Computed values

| Compound | Space group | Case | Theory | Result |
|---|---|---|---|---|
| calcium wolframate | P2/c | magnesium on the calcium site (MgCa), substitution level 1/4 | r²SCAN | lattice constant a 5.029 Å; lattice constant b 5.810 Å; lattice constant c 5.100 Å; mean distance from the doped site to its 6 nearest neighbours 2.194 Å; change in volume per atom -2.505 % |
| lanthanum orthovanadate | I4₁/a | - | HSE06 | lattice constant a 5.185 Å; lattice constant c 11.94 Å |
| Ga₂Al₄P₃As₃ | Cm | antimony on the phosphorus site (SbP) (site 3 of 3), substitution level 1/6 | r²SCAN | lattice constant a 20.67 Å; lattice constant b 3.983 Å; lattice constant c 6.900 Å; mean distance from the doped site to its 4 nearest neighbours 2.581 Å; change in volume per atom 3.163 % |
| Zn₆SSe₅ | Pmm2 | iron on the zinc site (FeZn) (site 3 of 4), substitution level 1/24 | r²SCAN | lattice constant a 3.970 Å; lattice constant b 11.92 Å; lattice constant c 5.626 Å; mean distance from the doped site to its 4 nearest neighbours 2.449 Å; change in volume per atom 0.061 % |
| Al₄P₃As | Amm2 | - | r²SCAN | lattice constant a 3.904 Å; lattice constant b 15.61 Å; lattice constant c 11.04 Å |
| Sr2PdTeO6 | C2/m | Na substituting for Sr, 1 in 6 | r²SCAN | lattice constant a 10.84 Å; lattice constant b 5.385 Å; lattice constant c 4.989 Å; mean distance from the doped site to its 8 nearest neighbours 2.676 Å; change in volume per atom -0.774 % |
| Cu₃VSe₂Te₂ | Cmm2 | bismuth on the tellurium site (Bi(Te)), substitution level 1/8 | r²SCAN | lattice constant a 8.014 Å; lattice constant b 8.253 Å; lattice constant c 5.749 Å; mean distance from the doped site to its 4 nearest neighbours 2.653 Å; change in volume per atom 0.205 % |
| silver zinc phosphate | I4̄ | - | PBEsol | lattice constant a 5.108 Å; lattice constant c 7.526 Å; density 4.536 g/cm³; mean distance to the nearest neighbour 1.722 Å; mean distance from O to its nearest neighbour 1.553 Å |